Computed values

crystal	system	functional	shortest Br–O separation, defect charge +5 [Å]	displacement of Br from the lattice site in charge state +5 [Å]
anatase (TiO2)	O-site Br (BrO)	DD-RSH-CAM	1.93	2.72